First-principles data

| Crystal | Symmetry | Case | Functional | Remark | Result |
|---|---|---|---|---|---|
| Mo5Si3 | I4/mcm | W5Si3-type, (110)[001] shear, other stress components relaxed | r²SCAN | - | strain perpendicular to the slip plane at a shear strain of 21% 2.5 %; strain perpendicular to the slip plane at a shear strain of 24.5% 3.6 %; strain perpendicular to the slip plane at a shear strain of 26.3% 4.2 %; strain perpendicular to the slip plane at a shear strain of 28% 4.8 %; strain perpendicular to the slip plane at a shear strain of 28.9% 5.3 % |
| HfS2 | P-3m1 | 1T polytype, shear on the (0001) plane along [2-1-10], all other stress components relaxed | r2SCAN+rVV10 | the indices depend on the axes' setting, which may be turned 180° about c from the usual one | strain perpendicular to the slip plane at a shear strain of 1.4% 0.0 %; strain perpendicular to the slip plane at a shear strain of 3.5% 0.3 %; strain perpendicular to the slip plane at a shear strain of 5.2% 0.5 %; strain perpendicular to the slip plane at a shear strain of 6.1% 0.7 %; strain perpendicular to the slip plane at a shear strain of 7% 0.9 %; strain perpendicular to the slip plane at a shear strain of 8.4% 1.2 % |
| Co | P63/mmc | biaxial tension, εxx = εyy, σzz = 0, z ⊥ (10-10) | PBEsol | - | ε⊥ at biaxial strain ε∥ = 0.8% -0.6 %; ε⊥ at biaxial strain ε∥ = 2% -1.5 %; ε⊥ at biaxial strain ε∥ = 4% -2.9 %; ε⊥ at biaxial strain ε∥ = 6% -4.3 % |
| LiNbO3 | R3c | LiNbO3-type structure, in biaxial tension in (11-20), equal strains in the plane, free along its normal | r²SCAN | past the first instability in r2SCAN | ε⊥ at biaxial strain ε∥ = 16% -7.7 % |
| TaAl3 | I4/mmm | D0₂₂, shear on (001) in the [010] direction under P = 4 GPa, remaining stresses relaxed, stress and strain relative to the hydrostatic reference | r²SCAN | - | strain perpendicular to the slip plane at a shear strain of 1.4% 0.0 %; strain perpendicular to the slip plane at a shear strain of 3.5% 0.1 %; strain perpendicular to the slip plane at a shear strain of 7% 0.4 %; strain perpendicular to the slip plane at a shear strain of 10.5% 1.0 %; strain perpendicular to the slip plane at a shear strain of 14% 1.7 %; strain perpendicular to the slip plane at a shear strain of 17.5% 2.5 % |
| Ru | Fm-3m | sheared along [1-10] on (111), cell otherwise free to relax | r²SCAN | - | strain perpendicular to the slip plane at a shear strain of 1.4% 0.0 %; strain perpendicular to the slip plane at a shear strain of 3.5% 0.1 %; strain perpendicular to the slip plane at a shear strain of 7% 0.2 % |
| BaF2 | Fm-3m | fluorite, sheared on the (111) plane in the [11-2] direction, all other stresses relaxed to zero | r²SCAN | - | strain perpendicular to the slip plane at a shear strain of 1.4% 0.0 %; strain perpendicular to the slip plane at a shear strain of 3.5% 0.0 %; strain perpendicular to the slip plane at a shear strain of 7% 0.0 %; strain perpendicular to the slip plane at a shear strain of 10.5% 0.0 %; strain perpendicular to the slip plane at a shear strain of 14% 0.1 %; strain perpendicular to the slip plane at a shear strain of 17.5% 0.2 % |
| CoSi2 | Fm-3m | fluorite, sheared on the (110) plane in the [001] direction, all other stresses relaxed to zero | r²SCAN | - | strain perpendicular to the slip plane at a shear strain of 1.4% 0.0 %; strain perpendicular to the slip plane at a shear strain of 3.5% 0.2 %; strain perpendicular to the slip plane at a shear strain of 7% 0.9 %; strain perpendicular to the slip plane at a shear strain of 10.5% 1.7 % |
| TiAl | P4/mmm | L1_0 phase under (110) equibiaxial tension with the out-of-plane stress relaxed | r²SCAN | past the first instability in r2SCAN | ε⊥ at biaxial strain ε∥ = 18% -7.5 %; ε⊥ at biaxial strain ε∥ = 20% -7.9 %; ε⊥ at biaxial strain ε∥ = 22% -8.4 %; ε⊥ at biaxial strain ε∥ = 24% -8.9 %; ε⊥ at biaxial strain ε∥ = 26% -9.6 % |
| GaSb | F-43m | biaxial tension, εxx = εyy, σzz = 0, z ⊥ (100) | r²SCAN | - | ε⊥ at biaxial strain ε∥ = 12% -11.9 %; ε⊥ at biaxial strain ε∥ = 14% -14.9 %; ε⊥ at biaxial strain ε∥ = 16% -18.7 %; ε⊥ at biaxial strain ε∥ = 18% -23.0 %; ε⊥ at biaxial strain ε∥ = 20% -30.7 % |
| Ni | Fm-3m | in shear on (110) along [001], other stresses relaxed | PBEsol | past the first instability in PBEsol | strain perpendicular to the slip plane at a shear strain of 32.4% -1.1 %; strain perpendicular to the slip plane at a shear strain of 33.2% -1.7 %; strain perpendicular to the slip plane at a shear strain of 35% -3.7 % |
| Nb | Im-3m | sheared along [1-10] on (110), cell otherwise free to relax | r²SCAN | past the first instability in r2SCAN | strain perpendicular to the slip plane at a shear strain of 22.8% 6.5 %; strain perpendicular to the slip plane at a shear strain of 24.5% 7.2 % |
| Ni2Si | Pnma | Co2Si prototype, b < a < c setting, pure shear stress on (010) along [100], other strains free to relax | r²SCAN | - | strain perpendicular to the slip plane at a shear strain of 13.1% 2.5 %; strain perpendicular to the slip plane at a shear strain of 14% 2.8 %; strain perpendicular to the slip plane at a shear strain of 15.8% 3.5 %; strain perpendicular to the slip plane at a shear strain of 17.5% 4.4 % |
| Ni2Al3 | P-3m1 | D5₁₃ structure, (10-11)[-12-10] shear, all other stress components relaxed | r²SCAN | the indices depend on the axes' setting, which may be turned 180° about c from the usual one | strain perpendicular to the slip plane at a shear strain of 1.4% 0.0 %; strain perpendicular to the slip plane at a shear strain of 3.5% 0.0 %; strain perpendicular to the slip plane at a shear strain of 7% 0.1 %; strain perpendicular to the slip plane at a shear strain of 10.5% 0.1 %; strain perpendicular to the slip plane at a shear strain of 14% 0.2 %; strain perpendicular to the slip plane at a shear strain of 17.5% 0.3 % |